DFT results

We ran N12 on GaPS2Se2 (C2) and found that its direction-averaged optical dielectric constant is 6.004 and its n∞ (orientational average) is 2.450.
We ran DFT (PBEsol) on spinel CdIn2O4 (Fd-3m) (-2% biaxial strain in the (110) plane) (remark: doubtful) and found that its direction-averaged optical dielectric constant is 5.002 and its n∞ (orientational average) is 2.236.
We ran DFT (PBEsol) on BaGa2SiSe6 (P1) and found that its direction-averaged optical dielectric constant is 7.330 and its n∞ (orientational average) is 2.707.
We ran SG4 on AlGa2PAs2 (I-4m2) (remark: doubtful) and found that its direction-averaged optical dielectric constant is 11.37 and its n∞ (orientational average) is 3.371.
We ran DFT (PBEsol) on Tl2PbBr2I2 (C2/m) and found that its direction-averaged optical dielectric constant is 6.167 and its n∞ (orientational average) is 2.483.
When CsMgAgSe2 (Cmme) is calculated with r2SCAN meta-GGA, the direction-averaged optical dielectric constant is 4.441 and the n∞ (orientational average) is 2.107.
When Li2LaScTe4 (P2/m) (on the lattice of Li2LaYTe4) is calculated with DFT (PBEsol) (remark: doubtful), the direction-averaged optical dielectric constant is 9.494 and the n∞ (orientational average) is 3.081.
We ran r2SCAN+D3(BJ)-ATM on Li2H4O2BrI (Pmm2) and found that its direction-averaged optical dielectric constant is 3.017 and its n∞ (orientational average) is 1.737.
When K4Au4SeS3 (Pm) is calculated with r2SCAN meta-GGA, the direction-averaged optical dielectric constant is 3.997 and the n∞ (orientational average) is 1.999.
We ran r2SCAN meta-GGA on BaMgSbH (P3m1) and found that its direction-averaged optical dielectric constant is 7.779, its n∞ (orientational average) is 2.789 and its optical anisotropy Δn (ne − no) is -0.164.
When Ca6Al3GaAs8 (P1) is calculated with r2SCAN meta-GGA, the direction-averaged optical dielectric constant is 8.753 and the n∞ (orientational average) is 2.959.
When Ag2SnF6 (P-31m) is calculated with r2SCAN+D3(BJ)-ATM, the direction-averaged optical dielectric constant is 2.661 and the n∞ (orientational average) is 1.631.